With strained cells' stresses (r2SCAN), we obtain for ZnBe4S5 [Imm2] (temperature: 900, bands: hse06, carriers: holes, doping: 19) a longitudinal modulus used as AMSET input of 174 GPa. With strained cells' stresses (r2SCAN+rVV10), we obtain for SiBrCl [P21/m] (temperature: 300, carriers: holes, doping: 19) a longitudinal modulus used as AMSET input of 20 GPa. With strained cells' stresses (r2SCAN+D4), we obtain for I-AuBr (temperature: 300, carriers: electrons, doping: 19) a longitudinal modulus used as AMSET input of 21 GPa. Calculations on Bi2S3 [R-3m] (temperature: 300, bands: hse06, carriers: electrons, doping: 19) with strained cells' stresses (r2SCAN+D4) yield a longitudinal modulus used as AMSET input of 59 GPa. Calculations on rock-salt ZnO [Fm-3m] (temperature: 300, bands: hse06, carriers: electrons, doping: 19) with strained cells' stresses (r2SCAN) yield a longitudinal modulus used as AMSET input of 293 GPa. Calculations on YHTe [P-6m2] (temperature: 300, bands: hse06, carriers: holes, doping: 19) with strained cells' stresses (r2SCAN) yield a longitudinal modulus used as AMSET input of 146 GPa. Calculations on ZrSe2S [P21/m] (temperature: 300, bands: hse06, carriers: electrons, doping: 19) with strained cells' stresses (r2SCAN+rVV10) yield a longitudinal modulus used as AMSET input of 72 GPa. Calculations on Cu2PdWSe4 [P-42m] (temperature: 300, bands: hse06, carriers: electrons, doping: 19) with strained cells' stresses (r2SCAN) yield a longitudinal modulus used as AMSET input of 73 GPa. With strained cells' stresses (r2SCAN), we obtain for LaAlH6 [R-3] (temperature: 300, bands: hse06, carriers: holes, doping: 19) a longitudinal modulus used as AMSET input of 120 GPa. With strained cells' stresses (r2SCAN+D4), we obtain for Bi3Se2S2Cl [C2/m] a longitudinal modulus used as AMSET input of 55 GPa. With strained cells' stresses (r2SCAN), we obtain for YBiBr6 [P312] (temperature: 300, bands: hse06, carriers: holes, doping: 19) a longitudinal modulus used as AMSET input of 11 GPa. With strained cells' stresses (r2SCAN+rVV10), we obtain for Mg2P2Se6 [P-31m] (temperature: 300, carriers: holes, doping: 19) a longitudinal modulus used as AMSET input of 48 GPa. Calculations on Ba2Mg2SnN4 [Ibam] (temperature: 300, bands: hse06, carriers: electrons, doping: 19) with strained cells' stresses (r2SCAN) yield a longitudinal modulus used as AMSET input of 121 GPa. With strained cells' stresses (r2SCAN+rVV10), we obtain for BiScBr6 [R3] (temperature: 300, bands: hse06, carriers: holes, doping: 19) a longitudinal modulus used as AMSET input of 24 GPa. Calculations on Th3P4 [I-43d] with strained cells' stresses (r2SCAN) yield a longitudinal modulus used as AMSET input of 191 GPa. Calculations on Ba2Mg2GeN4 [Ibam] (temperature: 300, bands: hse06, carriers: electrons, doping: 19) with strained cells' stresses (r2SCAN) yield a longitudinal modulus used as AMSET input of 146 GPa. With strained cells' stresses (r2SCAN), we obtain for Be2GeO4 [P21/c] (temperature: 300, bands: hse06, carriers: electrons, doping: 19) a longitudinal modulus used as AMSET input of 222 GPa. With strained cells' stresses (r2SCAN+rVV10), we obtain for rock-salt AgCl (temperature: 300, carriers: holes, doping: 19) a longitudinal modulus used as AMSET input of 67 GPa. With strained cells' stresses (r2SCAN+rVV10), we obtain for LuAgSe2 [P212121] (temperature: 300, bands: hse06, carriers: electrons, doping: 19) a longitudinal modulus used as AMSET input of 97 GPa. Calculations on La2InAlH12 [R-3] (temperature: 300, bands: hse06, carriers: holes, doping: 19) with strained cells' stresses (r2SCAN) yield a longitudinal modulus used as AMSET input of 111 GPa. Calculations on K3Au3P2 [R-3m] (temperature: 300, carriers: electrons, doping: 19) with r2SCAN yield a longitudinal modulus used as AMSET input of 38 GPa. With strained cells' stresses (PBEsol), we obtain for SmBiO2S [P3m1] (temperature: 300, carriers: holes, doping: 19) a longitudinal modulus used as AMSET input of 183 GPa. With strained cells' stresses (r2SCAN), we obtain for InTiTaO6 [P42nm] (temperature: 300, bands: hse06, carriers: holes, doping: 19) a longitudinal modulus used as AMSET input of 335 GPa. Calculations on defect chalcopyrite ZnAl2Se4 (temperature: 300, bands: hse06, carriers: holes, doping: 19) with strained cells' stresses (r2SCAN) yield a longitudinal modulus used as AMSET input of 82 GPa. With strained cells' stresses (r2SCAN), we obtain for Be2SiO4 [R-3] (temperature: 300, bands: hse06, carriers: holes, doping: 19) a longitudinal modulus used as AMSET input of 329 GPa. Calculations on tetragonal TlSe [I4/mcm] (temperature: 300, carriers: electrons, doping: 19) with strained cells' stresses (r2SCAN+rVV10) yield a longitudinal modulus used as AMSET input of 51 GPa. Calculations on BaP8 [P-1] with strained cells' stresses (r2SCAN) yield a longitudinal modulus used as AMSET input of 79 GPa. With strained cells' stresses (r2SCAN+rVV10), we obtain for pyrite-type MgTe2 [Pa-3] a longitudinal modulus used as AMSET input of 79 GPa. Calculations on PdCl2 [C2/m] (temperature: 300, bands: hse06, carriers: holes, doping: 19) with strained cells' stresses (r2SCAN+rVV10) yield a longitudinal modulus used as AMSET input of 33 GPa. Calculations on Au3NbTe4 [P-43m] (temperature: 300, bands: hse06, carriers: electrons, doping: 19) with strained cells' stresses (r2SCAN) yield a longitudinal modulus used as AMSET input of 54 GPa. With r2SCAN, we obtain for BaSrO2 [P63/mmc] (temperature: 300, carriers: holes, doping: 19) a longitudinal modulus used as AMSET input of 139 GPa. Calculations on PdGeS3 [Pmma] (temperature: 300, bands: hse06, carriers: holes, doping: 19) with strained cells' stresses (r2SCAN+rVV10) yield a longitudinal modulus used as AMSET input of 53 GPa.